Calculated properties

compound	space group	system	theory	remark	result
Ca2AgN	Cmcm	-	r2SCAN+D3(BJ)	-	heat of formation -0.74 eV/atom
tetragonal Ag8 Ga1	I4/mmm	neutral Ga-on-Ag antisite defect (next to 10 Ag and 2 Ga), supercell of 27 atoms, under gallium-rich conditions	GGA-PBEsol	-	energy of formation -0.16 eV
monoclinic Sb2 Te5	C2/m	-	rev-vdW-DF2	-	G_Hill 9.07 GPa; VRH Young's modulus 22.77 GPa; isotropic Poisson ratio (VRH) 0.255
monoclinic calcium monoaluminate	P2_1/m	Pb substitutional on Ca, substituted fraction x = 1/4	HSE	-	cell parameter a 5.578 Å; b lattice parameter 3.780 Å; unit-cell edge length c 7.174 Å; ⟨d⟩ from the doped site to its 7 NNs 2.529 Å; change in average atomic volume 2.797 %
trigonal Al2 Si2 Yb1	P-3m1	(11-20) facet, 4.1 Å thick	GGA-PBEsol	doubtful: the gap is so narrow that the bands may be crossed or inverted	calculated direct gap Eg,dir 0.176 eV
VW5N6	P-6m2	neutral W vacancy (site 2 of 3), 48-atom cell	r²SCAN	-	DOS within ~0.4 eV of EF 0.387 states/eV per atom
rhombohedral C7 Nb2 Ta4 V1	R3m	Sn substitutional on Ta (site 3 of 4), dopant: Sn, 25%	GGA-PBEsol	-	DOS within ~0.4 eV of EF 0.303 states/eV per atom
Ca5Mg4Y	P4/mmm	neutral Ca-on-Mg antisite (site 1 of 2), 40-atom cell	GGA-PBEsol	-	DOS within ~0.4 eV of EF 1.098 states/eV per atom
triclinic As1 In1 Pd3	P1	-	GGA-PBEsol	-	cell parameter a 4.168 Å; b lattice parameter 5.590 Å; unit-cell edge length c 7.540 Å
ScZr2P	Cmcm	(010) surface, 10.4 Å film	r2SCAN+SOC	-	DOS within ~0.2 eV of EF 1.033 states/eV per atom
orthorhombic Al2 In1 N6 Sc3	Pmmm	B substitutional on Al, substituted fraction x = 1/8	r2SCAN+SOC	doubtful: it includes the strain energy of another functional's geometry	substitution energy E_sub 2.76 eV
L12 TiPd3	Pm-3m	(311) surface, 4.7 Å film	r²SCAN	-	calculated band gap 0.00 eV
rhombohedral La2 Sc3	R-3m	(11-20) facet, 3.4 Å thick	GGA-PBEsol	-	surface energy γ 1.18 J m⁻²
tetragonal Fe1 Ir7	I4/mmm	Mn substitutional on Fe, substituted fraction x = 1/4	HSEsol	doubtful	net μ_spin per cell 0.793 μ_B
tetragonal vanadium digermanide	I4/mmm	(100) facet, 8.1 Å thick	GGA-PBEsol	-	net magnetic moment μ 0.16 μ_B/atom
triclinic Ir1 Li3 O4	P-1	K substitutional on Li (site 1 of 2), substituted fraction x = 1/18	GGA-PBEsol	-	net μ_spin per cell 0.000 μ_B; highest spin moment of any atom 0.824 μ_B
triclinic Ba2 Pd1 Pt1 S12	P-1	-	r²SCAN	-	electron band mass 1.16 m₀
trigonal bismuth selenide bromide	P3m1	sheet, thickness of 2 layers	HSE06+D3	-	cleaving energy 0.19 J m⁻²
orthorhombic Hf2 Ir1 O8 W1	Cmm2	-	HSE	-	DOS within ~0.4 eV of EF 0.119 states/eV per atom
tetragonal Ca1 Cu2 P2	P4/nmm	(100) facet, 7.9 Å thick	BEEF-vdW	-	workfunction 4.50 eV
orthorhombic Cl2 H2 Mg1 O1	Pnma	(100) facet, 8.8 Å thick	HSE	-	surface energy γ 0.20 J m⁻²
monoclinic Se5 Te1 Y5	C2/m	(100) facet, 12.2 Å thick	HSE	doubtful: the run may have ended in a false, metastable or unconverged electronic or spin state	DOS within ~0.2 eV of EF 0.246 states/eV per atom
tetragonal Mg1 Pt2 Sc2	P4/mbm	-	PET-OMAD-S (machine-learned potential)	-	volume per atom 18.6 A^3/atom
tetragonal Hf1 Ni1 Si2	P4/nmm	(100) facet, 14.6 Å thick	r²SCAN	-	surface energy γ 2.05 J m⁻²